{"compound": "GaZn2Hf2", "space_group": "C2/m", "method": "r2SCAN", "theoretical band gap [eV]": 0.00}
{"compound": "KCeCO7P", "space_group": "P2_1", "method": "r2SCAN", "field gradient Vzz (K) [×10²¹ V/m²]": 3.08, "field gradient's asymmetry (K)": 0.62, "quadrupole coupling size (K) [MHz]": 4.49, "highest NQR line (K) [MHz]": 2.39, "field gradient Vzz (Ce) [×10²¹ V/m²]": 15.0, "field gradient's asymmetry (Ce)": 0.65}